First-principles data

When orthorhombic Y2Au [Pnma] is calculated with HSE12, the density of states within about 0.4 eV of the Fermi energy is 0.571 states/eV per atom.